First-principles data

1. Cs2PdAuO4 [Amm2], neutral native Cs interstitial (Cs_{i}), 32-atom cell, from the pure elements: rev-vdW-DF2 (remark: doubtful: it includes the strain energy of another functional's geometry) E_f -1.78 eV
2. GeSi4C5 [C2], neutral vacant C site (Va_{C}) (site 3 of 3), 40-atom cell, from the pure elements: PET-OMAD-S (machine-learned potential) E_f 2.46 eV